Simulation summary

non-crystalline InGaZnO4, nearest metal to an H on metal at interstitial H (charge -1) by DFT-r2SCAN (remark: such values missed their lab check, which had only other elements; a learned potential made the glass; some sites include a lasting rearrangement of the glass; most sites probably have a lower form) → size of the quadrupole coupling C_Q of ¹¹⁵In (mean over 17 sites where that is In) 229 MHz, size of the quadrupole coupling C_Q of ¹¹⁵In (lowest of 17 sites where that is In) 112 MHz, size of the quadrupole coupling C_Q of ¹¹⁵In (highest of 17 sites where that is In) 420 MHz, scatter (1σ) of the size of the quadrupole coupling C_Q of ¹¹⁵In (over 17 sites where that is In) 88 MHz, size of the quadrupole coupling C_Q of ¹¹⁵In (mean over the 9 sites where it's bonded to 4 O and 1 H) 256 MHz